First-principles data

- alpha-cristobalite SiO₂(101) with 4.9 surface OCH₃ sites/nm², reaction BuSH → SBu* + H* (by S-H scission, opening one of the surface's Si-O bonds; BuSH = butanethiol), simulation cell cross-section 1.63 nm²: rev-vdW-DF2//r²SCAN+rVV10 (remark: r2SCAN+rVV10 missed its lab check on barriers) activation energy Ea referenced to the adsorbed state 1.86 eV, transition-state level, with the zero of energy at the separated reactants 1.44 eV
- gaseous ZnEt(OEt), name: ethoxo(ethyl)zinc: ωB97X-D3(BJ) distance from the zinc centre to a ligand carbon atom 1.936 Å, distance between the zinc and oxygen atoms 1.782 Å, C–Zn–O valence angle 177 deg
- gas-phase ion-pair formation e⁻ + SiCl2(py) → SiCl2⁻ + pyridine⁺ + e⁻, py: pyridine: ωB97M-V//ωB97X-D3(BJ) (remark: not checked against measurements) thermochemical threshold at 0 K 9.04 eV
- polar orthorhombic (Pca21) Hf₀.₅Zr₀.₅O₂ with Ga on 6.25% of the cation sites and compensating vacancies on 1.56% of the O sites, (001)-oriented film at +1% biaxial strain, single Hf₁₅Zr₁₅Ga₂O₆₃ special quasirandom structure: DFT (PBEsol) (remark: not checked against measurements) lattice parameter a 5.288 Å, b 5.073 Å, unit-cell edge c 5.024 Å
- gas-phase dissociative ionization e⁻ + FeCp2 → FeCp + Cp⁺ + 2 e⁻: PBE0-D3(BJ)//ωB97X-D3(BJ) (remark: not checked against measurements; a ground state's spin is unsure) thermochemical threshold at 0 K 12.10 eV
- the reaction CF* → C* + F* on Rh(211): rev-vdW-DF2 breaking C-F bond distance at the TS 1.89 Å, ν_imag of the transition state (magnitude, slab frozen) 306 1/cm, net adsorbate charge at the transition state from Bader analysis -0.81 e, zero-point vibrational energy correction to the forward reaction barrier -0.07 eV
- amorphous Si₄₄N₆₂H₂₆ (a model of SiN:H at 20 at.% H concentration), reaction Si-N + HF → Si-F + H-N of one molecule with one Si-N bond, product structure, from one representative bond of length 1.8 Å between the attacked Si (bound to 4 N) and the departing N (bound to 3 Si, at 113° and 140° to the bond): r²SCAN+rVV10 (remark: the glass is a bond-switching model; the attacked bond doesn't fully break) net Bader charge of the silicon atom under attack 3.12 e, Bader charge on the leaving N atom -2.00 e, atoms-in-molecules (AIM) net charge of the molecule's fluorine -0.88 e, q_Bader(transferred H) 0.46 e
- bare amorphous InGaZnO₄ substrate, surface Zn atom (bonded to 4 O; 1.8 Å below the adsorbate-free surface's top heavy atom) beside intact adsorbed RuCp2, coverage 0.86 × 10¹⁴ cm⁻²: HSE06 ΔSCF on r²SCAN+rVV10 geometries (remark: its lab check passed, but had no case like this; one small patch, and a learned potential made the glass; a bond of the surface opens) ΔEB(Zn 2p3/2) relative to the substrate line 0.29 eV